Computed values

According to hybrid DFT (HSE06), the (100) surface plane of tetragonal Rb2AgBiCl6 (space group I4/m) (7.3 Å thick layer) has a theoretical band gap of 4.04 eV.
At the DFT (r2SCAN) level, the (101) surface plane of tetragonal Sc6C2Bi3 (space group I4/mmm) (13.0 Å thick layer) shows a theoretical band gap of 0.00 eV.
According to vdW-DF2, the (100) surface plane of tetragonal In4GaP4As (space group I-4m2) (6.2 Å thick layer) has a theoretical band gap of 0.36 eV.
At the hybrid DFT (HSE06) level, the (11-20) surface plane of trigonal Pt2NiAgAl6 (space group P3m1) (4.2 Å thick layer) shows a theoretical band gap of 0.00 eV.
According to DFT (LDA), monoclinic Ba3In2As3P (space group Cm) has a theoretical band gap of 0.00 eV.
At the r2SCAN+D3(BJ) level, monoclinic NpSe3 (space group P21/m) shows a theoretical band gap of 0.00 eV.
According to MS1, the (110) surface plane of monoclinic Ba4SiCl4 (space group C2/m) (13.2 Å thick layer) has a theoretical band gap of 0.95 eV.
At the hybrid DFT (HSE06) level, the (100) surface plane of tetragonal CaZn3Ga (space group I4mm) (6.3 Å thick layer) shows a theoretical band gap of 0.00 eV.